DFT results

Within r2SCAN+rVV10, K3Y3TeS8 (R-3m, rhombohedral) is found to have an electron DOS mass mde of 1.4 m0, a Nc at 300 K of 4.1e+19 cm^-3, an energy difference between the first and second conduction bands of 0.60 eV, an effective hole mass of 1.2 m0, a hole density-of-states effective mass of 5.3 m0 and a Nv at 300 K of 3e+20 cm^-3. Within r2SCAN, CuGeTeO6 (C2/c) is found to have an electron DOS mass mde of 10 m0, a Nc at 300 K of 8.5e+20 cm^-3, an energy distance to the next-lowest conduction band with the same spin orientation of 0.00 eV, an effective hole mass of 8.3 m0, a hole density-of-states effective mass of 11 m0 and a Nv at 300 K of 9.3e+20 cm^-3. Within r2SCAN, Ta2Ni3Se8 (Pbam, orthorhombic) is found to have an electron DOS mass mde of 0.82 m0, a Nc at 300 K of 1.9e+19 cm^-3, an energy difference between the first and second conduction bands of 0.10 eV, an effective hole mass of 2.1 m0, a hole density-of-states effective mass of 4.2 m0 and a Nv at 300 K of 2.1e+20 cm^-3. Within r2SCAN+rVV10, Sr14Sn3As12 (R3, rhombohedral) is found to have an electron DOS mass mde of 2.5 m0, a Nc at 300 K of 1e+20 cm^-3, an energy difference between the first and second conduction bands of 0.22 eV, an effective hole mass of 3.1 m0, a hole density-of-states effective mass of 7.6 m0 and a Nv at 300 K of 5.2e+20 cm^-3. SnS2 (tin(IV) sulfide) (R-3m, rhombohedral) was studied in r2SCAN+rVV10, where its electron DOS mass mde equals 1.5 m0, its Nc at 300 K equals 4.6e+19 cm^-3, its energy difference between the first and second conduction bands equals 3.22 eV, its effective hole mass equals 0.97 m0, its hole density-of-states effective mass equals 7.6 m0 and its Nv at 300 K equals 5.3e+20 cm^-3. Within r2SCAN+rVV10, RbLi2ScBr6 (R-3, rhombohedral) is found to have an electron DOS mass mde of 14 m0, a Nc at 300 K of 1.3e+21 cm^-3, an energy difference between the first and second conduction bands of 0.01 eV, an effective hole mass of 2.6 m0, a hole density-of-states effective mass of 6.3 m0 and a Nv at 300 K of 3.9e+20 cm^-3. Within r2SCAN, Sr2MnS2F2 (P-4m2, tetragonal) is found to have an electron DOS mass mde of 1.4 m0, a Nc at 300 K of 4.2e+19 cm^-3, an energy distance to the next-lowest conduction band with the same spin orientation of 0.13 eV, an effective hole mass of 3.8 m0, a hole density-of-states effective mass of 6.7 m0 and a Nv at 300 K of 4.4e+20 cm^-3. La(SO4)Cl (P2_1/c, monoclinic) was studied in r2SCAN, where its electron DOS mass mde equals 47 m0, its Nc at 300 K equals 8.2e+21 cm^-3, its energy difference between the first and second conduction bands equals 0.00 eV, its effective hole mass equals 2.7 m0, its hole density-of-states effective mass equals 4.1 m0 and its Nv at 300 K equals 2.1e+20 cm^-3. Within r2SCAN, BaCd2O3 (Pmmn, orthorhombic) is found to have an electron DOS mass mde of 0.28 m0, a Nc at 300 K of 3.8e+18 cm^-3, an energy difference between the first and second conduction bands of 1.60 eV, an effective hole mass of 1.3 m0, a hole density-of-states effective mass of 4.1 m0 and a Nv at 300 K of 2.1e+20 cm^-3. Within r2SCAN, Lu6SeO12 (R-3) is found to have an electron DOS mass mde of 0.86 m0, a Nc at 300 K of 2e+19 cm^-3, an energy difference between the first and second conduction bands of 3.06 eV, an effective hole mass of 3.5 m0, a hole density-of-states effective mass of 9.5 m0 and a Nv at 300 K of 7.3e+20 cm^-3. Within r2SCAN, K2LaAcO4 (P2/m) is found to have an electron DOS mass mde of 0.63 m0, a Nc at 300 K of 1.3e+19 cm^-3, an energy difference between the first and second conduction bands of 0.00 eV, an effective hole mass of 1.9 m0, a hole density-of-states effective mass of 2.2 m0 and a Nv at 300 K of 8.4e+19 cm^-3. Within r2SCAN+rVV10, Ba2La2Se5 (Cmce) is found to have an electron DOS mass mde of 1.2 m0, a Nc at 300 K of 3.4e+19 cm^-3, an energy difference between the first and second conduction bands of 0.57 eV, an effective hole mass of 0.96 m0, a hole density-of-states effective mass of 1.9 m0 and a Nv at 300 K of 6.4e+19 cm^-3. Rb4Pb9 (P21/m) was studied in r2SCAN, where its electron DOS mass mde equals 1.6 m0, its Nc at 300 K equals 5e+19 cm^-3, its energy difference between the first and second conduction bands equals 0.00 eV, its effective hole mass equals 0.52 m0, its hole density-of-states effective mass equals 0.88 m0 and its Nv at 300 K equals 2.1e+19 cm^-3. KNaSiF6 (sodium potassium fluorosilicate) (Pnma, orthorhombic) was studied in r2SCAN, where its electron DOS mass mde equals 0.59 m0, its Nc at 300 K equals 1.1e+19 cm^-3, its energy difference between the first and second conduction bands equals 1.45 eV, its effective hole mass equals 14 m0, its hole density-of-states effective mass equals 16 m0 and its Nv at 300 K equals 1.7e+21 cm^-3. CsNiAsO4 (R-3, rhombohedral) was studied in r2SCAN+U, where its electron DOS mass mde equals 0.43 m0, its Nc at 300 K equals 7.2e+18 cm^-3, its energy distance to the next-lowest conduction band with the same spin orientation equals 0.52 eV, its effective hole mass equals 15 m0, its hole density-of-states effective mass equals 14 m0 and its Nv at 300 K equals 1.4e+21 cm^-3. Ca2NiMnCm2O8 (Cm) was studied in r2SCAN+U, where its electron DOS mass mde equals 8.6 m0, its Nc at 300 K equals 6.4e+20 cm^-3, its energy distance to the next-lowest conduction band with the same spin orientation equals 0.46 eV, its effective hole mass equals 0.95 m0, its hole density-of-states effective mass equals 1.7 m0 and its Nv at 300 K equals 5.7e+19 cm^-3. Mg2CoI6 (P-31m, trigonal) was studied in r2SCAN+U+rVV10, where its electron DOS mass mde equals 4.8 m0, its Nc at 300 K equals 2.6e+20 cm^-3, its energy distance to the next-lowest conduction band with the same spin orientation equals 0.30 eV, its effective hole mass equals 1.9 m0, its hole density-of-states effective mass equals 5.7 m0 and its Nv at 300 K equals 3.4e+20 cm^-3. Y2Cr3O12 (Fddd) was studied in r2SCAN, where its electron DOS mass mde equals 1.3 m0, its Nc at 300 K equals 3.8e+19 cm^-3, its energy difference between the first and second conduction bands equals 0.01 eV, its effective hole mass equals 7.8 m0, its hole density-of-states effective mass equals 7.3 m0 and its Nv at 300 K equals 4.9e+20 cm^-3. Within r2SCAN+rVV10, Tl3Pb2UTe6 (C2/m) is found to have an electron DOS mass mde of 6.1 m0, a Nc at 300 K of 3.8e+20 cm^-3, an energy distance to the next-lowest conduction band with the same spin orientation of 0.04 eV, an effective hole mass of 1.4 m0, a hole density-of-states effective mass of 1.5 m0 and a Nv at 300 K of 4.5e+19 cm^-3. Within r2SCAN+rVV10, C8H4F3NO3 (Pnma, orthorhombic) is found to have an electron DOS mass mde of 3.8 m0, a Nc at 300 K of 1.9e+20 cm^-3, an energy difference between the first and second conduction bands of 0.00 eV, an effective hole mass of 9.7 m0, a hole density-of-states effective mass of 9.1 m0 and a Nv at 300 K of 6.8e+20 cm^-3. Tl5I3Br2 (C2/m, monoclinic) was studied in r2SCAN+rVV10, where its electron DOS mass mde equals 0.56 m0, its Nc at 300 K equals 1.1e+19 cm^-3, its energy difference between the first and second conduction bands equals 0.88 eV, its effective hole mass equals 0.43 m0, its hole density-of-states effective mass equals 0.77 m0 and its Nv at 300 K equals 1.7e+19 cm^-3. Within r2SCAN+U, YCrO3 (yttrium orthochromite) (R-3c, rhombohedral) is found to have an electron DOS mass mde of 6.4 m0, a Nc at 300 K of 4.1e+20 cm^-3, an energy distance to the next-lowest conduction band with the same spin orientation of 0.00 eV, an effective hole mass of 3.5 m0, a hole density-of-states effective mass of 8.0 m0 and a Nv at 300 K of 5.6e+20 cm^-3. Within r2SCAN+rVV10, Rb2AgCmBr6 (Fm-3m, cubic) is found to have an electron DOS mass mde of 21 m0, a Nc at 300 K of 2.3e+21 cm^-3, an energy distance to the next-lowest conduction band with the same spin orientation of 0.12 eV, an effective hole mass of 0.63 m0, a hole density-of-states effective mass of 2.0 m0 and a Nv at 300 K of 7.1e+19 cm^-3. Within r2SCAN+rVV10, Rb3CeDy3Se8 (R-3m, rhombohedral) is found to have an electron DOS mass mde of 29 m0, a Nc at 300 K of 3.9e+21 cm^-3, an energy difference between the first and second conduction bands of 0.17 eV, an effective hole mass of 1.1 m0, a hole density-of-states effective mass of 2.3 m0 and a Nv at 300 K of 8.7e+19 cm^-3.